Computed values

La2 Mg5 Sc1 (I4/mmm), (100) surface, 12.5 Å slab | r2SCAN meta-GGA (remark: doubtful: the cell's symmetry or starting geometry may have kept it from a lower structure) | density of states within about 0.2 eV of the Fermi energy 0.964 states/eV per atom
Au4Sn2Bi3 (C2/m), (110) surface, 7.9 Å film | DFT (PBEsol) | density of states within about 0.2 eV of the Fermi energy 0.369 states/eV per atom
Al5 Rh4 Ta1 (P4/mmm) | r2SCAN meta-GGA | density of states within about 0.2 eV of the Fermi energy 0.293 states/eV per atom
Mo2 Ti2 V1 (R-3m), (0001) surface, 13.5 Å slab | HSE06 hybrid DFT | density of states within about 0.2 eV of the Fermi energy 0.823 states/eV per atom
Au1 Ba1 Ni1 P1 (P4/nmm) | GAM | density of states within about 0.2 eV of the Fermi energy 0.676 states/eV per atom
Ir3 Sc2 Y1 (P4/mmm) | DFT (PBEsol) (remark: doubtful) | density of states within about 0.2 eV of the Fermi energy 0.293 states/eV per atom
C1 Mg2 N1 Ti4 (P-3m1) | HSE06 hybrid DFT | density of states within about 0.2 eV of the Fermi energy 0.433 states/eV per atom
Bi1 Fr3 (Fm-3m), (110) surface, 13.3 Å slab | BEEF-vdW (remark: doubtful) | density of states within about 0.2 eV of the Fermi energy 0.897 states/eV per atom